crystal & space group & functional & calculated band gap [eV] \\
\hline
Ca2SiO4 & P212121 & HSE06 hybrid DFT & 6.17 \\